| Crystal | System | Theory | Minimum H-W internuclear distance [angstrom] | Bader charge q_B of the H impurity [e] | Solute-induced expansion normal to the boundary (relative to the clean boundary) [angstrom] |
|---|---|---|---|---|---|
| H at the Σ13 (510)[001] symmetric tilt grain boundary in bcc W | interstitial, 1.3 solute atoms per nm² | DFT (r2SCAN) | 1.94 | -0.47 | 0.02 |